Within DFT (r2SCAN), MoSi2-type Ti2Pd [I4/mmm] (-1.5% biaxial strain in the (100) plane) is found to have a calculated E_gap of 0.00 eV. Within hybrid DFT (HSE06), FrFeF6 [R-3] is found to have a calculated E_gap of 4.13 eV. Within mTASK, Zr3N4 [R-3m, no. 166] is found to have a calculated E_gap of 1.85 eV. Experiment gives Zr3N4 (cubic Th3P4 type, I-43d) a band gap of 1.6 eV (direct; spectroscopy combined with theory, soft X-ray spectroscopy). Within HISS, CuCo2Al3 [P4/mmm, no. 123] is found to have a calculated E_gap of 0.00 eV. FeRh2In [P4/mmm] was studied in SCAN, where its calculated E_gap equals 0.00 eV. Within GW (G0W0@HSE06), Ga2S2Te [I41md, no. 109] is found to have a calculated E_gap of 3.76 eV. Within MS2, AlTaPt2 [Pmm2] (on the lattice of MgTaPt2) is found to have a calculated E_gap of 0.00 eV. Sc2BiSbO8 [Cmmm] was studied in DFT (PBEsol) (remark: doubtful: two programs disagree under PBEsol), where its calculated E_gap equals 0.48 eV. Within DFT (PBEsol), RbSr2Ca3 [P4/mmm, no. 123] is found to have a calculated E_gap of 0.00 eV. AcHgO6I [P312, no. 149] (-3% biaxial strain in the (0001) plane) was studied in AM05, where its calculated E_gap equals 1.71 eV. BaAlGaSiSe6 [P1, no. 1] was studied in hybrid DFT (HSE06), where its calculated E_gap equals 3.25 eV. Pb3Sn3SeS5 [Cm, no. 8] (+0.75% biaxial strain in the (100) plane) was studied in DFT (LDA) (remark: doubtful: the gap is so narrow that the bands may be crossed or inverted), where its calculated E_gap equals 0.14 eV. LiVF6 [C2/m, no. 12] (+2.4% uniaxial strain along [001]) was studied in hybrid DFT (HSE06), where its calculated E_gap equals 4.95 eV. Within r2SCAN+D3(BJ)-ATM, Sr2RuH6 [Fm-3m, no. 225] (+3% biaxial strain in the (001) plane, other dimensions held) is found to have a calculated E_gap of 2.51 eV. Within DFT (PBEsol), CdCrF6 [R-3] is found to have a calculated E_gap of 0.00 eV. Sc2InN3 [Immm, no. 71] (+1.6% biaxial strain in the (010) plane) was studied in hybrid DFT (HSE06), where its calculated E_gap equals 2.23 eV.